Calculated properties

We ran r²SCAN+rVV10 on a full inhibitor layer of acetylacetone (enol) (bound by Hacac + OH* → C5H7O2* + H2O) on non-crystalline Al₂O₃ with 7.2 surface OH groups per square nanometer (1.11 nm² cell, 3.6 molecules per nm²) (remark: one patch of a glass that a learned potential made; the slab has a lower form) and found that its mean d_O-Al at the adsorbate-surface interface is 1.92 Å, its mean net Bader charge of the largest adsorbed fragment per molecule is -0.90 e and its dipole moment change per cell with respect to the uninhibited surface (positive end outward = positive) is 1.11 e Å.